DFT results

TaNi2 (I4/mmm), (110) surface, ending in TaNi2 over TaNi2 by r2SCAN => work function 4.81 eV
TiAs2O7 (titanium pyroarsenate) (C2/c, No. 15), Ti on the As site (TiAs) by r²SCAN with HSE06 band edges => emission width at 300 K (electron capture at charge 0) 0.73 eV